DFT results

When a neutral Nb-site vacancy in ordered Ta₀.₅Nb₀.₅S₁.₅Se₀.₅ [P3m1] (24-atom cell, chemical potentials of the pure elements) is calculated with r2SCAN (remark: doubtful: it includes the strain energy of another functional's geometry), the formation energy is 6.0 eV. We ran r2SCAN on a neutral Ba-site vacancy (site 1 of 2) in Ba₃CaRu₂O₉ [P6₃/mmc] (30-atom cell, chemical potentials of the pure elements) and found that its formation energy is 8.2 eV. When a neutral C-site vacancy in Si₅C [Imm2] (30-atom host supercell, Si-rich regime) is calculated with PBEsol, the formation energy is 1.7 eV. We ran PBE on a neutral Si-site vacancy (site 1 of 2) in ordered Hf₀.₅Zr₀.₅SiO₄ [I4̄m2] (36-atom cell, chemical potentials of the pure elements) and found that its formation energy is 14.8 eV. We ran LAK on a neutral Hf-site vacancy (site 2 of 3) in Hf₅CN₄ [Immm] (30-atom cell, chemical potentials of the pure elements) (remark: doubtful: it includes the strain energy of another functional's geometry) and found that its formation energy is 2.4 eV. We ran PET-MAD-S 1.6 (machine-learned potential) on a neutral S vacancy in NbS2 [P63/mmc] (24-atom cell, S-rich) (remark: doubtful: it includes the strain energy of another functional's geometry) and found that its formation energy is 2.6 eV. When the neutral C interstitial in ω-Zr (36-atom cell, chemical potentials of the pure elements) is calculated with PET-OMAD-S (machine-learned potential), the formation energy is -1.4 eV. We ran PBE on neutral antisite Hg on the Zn sublattice in Hg₂ZnTe₃ [C2] ((100) biaxial strain ε = -2% (indexed on the ordered crystal's axes), 24 atoms per cell, elemental reference states) (remark: doubtful: it includes the strain energy of another functional's geometry) and found that its formation energy is 0.7 eV. When a neutral Bi interstitial in GeBiSb3Te7 [P3m1] (36-atom cell, from the pure elements) is calculated with LDA (remark: doubtful: it includes the strain energy of another functional's geometry), the formation energy is 1.9 eV. We ran LDA on the neutral H interstitial in InAlO₃ [R3c] (40-atom cell, chemical potentials of the pure elements) (remark: doubtful: it includes the strain energy of another functional's geometry) and found that its formation energy is 1.2 eV. We ran PBE+D3(BJ) on a neutral S-site vacancy (site 6 of 8) in TiMo₂PtS₈ [P3m1] (36-atom cell, chemical potentials of the pure elements) and found that its formation energy is 3.5 eV. We ran r2SCAN on neutral antisite Si on the Ge sublattice (site 2 of 3) in ordered Ge₁.₅Si₁.₅N₄ [Cc] (28-atom cell, chemical potentials of the pure elements) and found that its formation energy is -2.5 eV.